DFT results

With r²SCAN+rVV10, we obtain for polar orthorhombic (Pca21) HfO2 with Nd on 6.25% of the cation sites and compensating vacancies on 1.56% of the O sites ((111) film at +2% biaxial strain, one quasi-random Hf30Nd2O63 cell, uniform polarization reversal through the tetragonal structure) (remark: this method missed its lab check; the tetragonal structure is no minimum here, so the path may pass by others; real films switch at far lower fields) an intrinsic coercive field for forward switching, from the steepest slope of the energy path of 10.4 MV/cm and an ideal coercive field from the steepest point of the switching energy profile, backward of 9.0 MV/cm. With DFT-LDA, we obtain for polar orthorhombic (Pca21) ZrO2 with S on 3.12% of the anion sites (stress-free Zr32O62S2 supercell, uniform polarization switching through the Pbcm phase, oxygen passing through the cation planes) (remark: the same calculation in r2SCAN+rVV10 missed its lab check; real films switch at far lower fields) an intrinsic coercive field for forward switching, from the steepest slope of the energy path of 11.4 MV/cm and an ideal coercive field from the steepest point of the switching energy profile, backward of 11.4 MV/cm. With DFT (PBEsol), we obtain for HfO2:In (Pca2₁, 6.25% cation-site substitution, 1.56% of O sites vacant for charge balance) (uniform switching with polar-spacer interchange, (001) film, ε_biax = 0%, one quasirandom Hf30In2O63 cell) (remark: the same calculation in r2SCAN+rVV10 missed its lab check; real films switch at far lower fields) an intrinsic coercive field for forward switching, from the steepest slope of the energy path of 15.4 MV/cm and an ideal coercive field from the steepest point of the switching energy profile, backward of 14.0 MV/cm. Calculations on Sn-doped polar orthorhombic Hf0.5Zr0.5O2 (Pca2₁) with Sn on 6.25% of cation sites ((111) thin film, in-plane biaxial strain -2%, one Hf15Zr15Sn2O64 quasirandom supercell, homogeneous ferroelectric switching along the Pbcm path in which O²⁻ penetrates the cation planes) with DFT (PBEsol) (remark: the same calculation in r2SCAN+rVV10 missed its lab check; real films switch at far lower fields) yield an intrinsic coercive field for forward switching, from the steepest slope of the energy path of 14.7 MV/cm and an ideal coercive field from the steepest point of the switching energy profile, backward of 14.9 MV/cm. Calculations on ZrO2:Zn (Pca2₁, 3.12% cation-site substitution, 1.56% of O sites vacant for charge balance) ((111) thin film, in-plane biaxial strain +2%, one Zr31ZnO63 quasirandom supercell, homogeneous ferroelectric switching along the Pbcm path in which O²⁻ penetrates the cation planes) with r2SCAN meta-GGA (remark: the same calculation in r2SCAN+rVV10 missed its lab check; real films switch at far lower fields) yield an intrinsic coercive field for forward switching, from the steepest slope of the energy path of 15.0 MV/cm and an ideal coercive field from the steepest point of the switching energy profile, backward of 14.3 MV/cm. Calculations on (Ca, Ge)-codoped w-GaN with Ca on 12.5% and Ge on 12.5% of cation sites (zero stress, single Ga36Ca6Ge6N48 SQS, homogeneous polarization switching via the nonpolar h-BN-like phase) with r²SCAN+rVV10 (remark: this method missed its lab check; real films switch at far lower fields) yield an intrinsic coercive field for forward switching, from the steepest slope of the energy path of 39.8 MV/cm and an ideal coercive field from the steepest point of the switching energy profile, backward of 39.9 MV/cm. With r2SCAN meta-GGA, we obtain for polar orthorhombic (Pca21) ZrO2 with Sn on 6.25% of the cation sites ((111) film at +2% biaxial strain, one quasi-random Zr30Sn2O64 cell, uniform polarization reversal through the tetragonal structure) (remark: the same calculation in r2SCAN+rVV10 missed its lab check; real films switch at far lower fields) an intrinsic coercive field for forward switching, from the steepest slope of the energy path of 7.0 MV/cm and an ideal coercive field from the steepest point of the switching energy profile, backward of 6.5 MV/cm. With DFT (PBEsol), we obtain for wurtzite GaN with In on 8.33% of the cation sites ((0001) film at +2% biaxial strain, one quasi-random Ga44In4N48 cell, uniform polarization reversal through the layered hexagonal structure) (remark: the same calculation in r2SCAN+rVV10 missed its lab check; real films switch at far lower fields) an intrinsic coercive field for forward switching, from the steepest slope of the energy path of 36.0 MV/cm and an ideal coercive field from the steepest point of the switching energy profile, backward of 36.0 MV/cm. Calculations on (Zn, Zr)-codoped w-GaN with Zn on 8.33% and Zr on 8.33% of cation sites ((0001) epitaxial film, biaxial strain of -2%, alloy modelled by one Ga40Zn4Zr4N48 SQS, spatially uniform P reversal passing through hexagonal BN-like layers) with DFT-LDA (remark: the same calculation in r2SCAN+rVV10 missed its lab check; real films switch at far lower fields) yield an intrinsic coercive field for forward switching, from the steepest slope of the energy path of 45.3 MV/cm and an ideal coercive field from the steepest point of the switching energy profile, backward of 43.6 MV/cm. With r2SCAN meta-GGA, we obtain for ZrO2:Ba (Pca2₁, 6.25% cation-site substitution, 3.12% of O sites vacant for charge balance) ((111) thin film, in-plane biaxial strain 0%, one Zr30Ba2O62 quasirandom supercell, homogeneous ferroelectric switching along the Pbcm path in which O²⁻ penetrates the cation planes) (remark: the same calculation in r2SCAN+rVV10 missed its lab check; real films switch at far lower fields) an intrinsic coercive field for forward switching, from the steepest slope of the energy path of 16.5 MV/cm and an ideal coercive field from the steepest point of the switching energy profile, backward of 14.6 MV/cm. With r2SCAN meta-GGA, we obtain for Y- and V-codoped o-Hf0.5Zr0.5O2 (Pca2₁), Y at 9.38% and V at 9.38% of the cation sublattice (σ = 0, Hf13Zr13Y3V3O64 SQS (one configuration), homogeneous P reversal through Pbcm, O anions traversing the metal planes) (remark: the same calculation in r2SCAN+rVV10 missed its lab check; the polar phase is strongly distorted; real films switch at far lower fields) an intrinsic coercive field for forward switching, from the steepest slope of the energy path of 15.1 MV/cm and an ideal coercive field from the steepest point of the switching energy profile, backward of 10.5 MV/cm. Calculations on ZrO2 in the polar orthorhombic Pca2_1 phase ((101) film, 0% biaxial strain, homogeneous switching via the tetragonal phase) with DFT-LDA (remark: the same calculation in r2SCAN+rVV10 missed its lab check; real films switch at far lower fields) yield an intrinsic coercive field for forward switching, from the steepest slope of the energy path of 11.4 MV/cm and an ideal coercive field from the steepest point of the switching energy profile, backward of 11.3 MV/cm.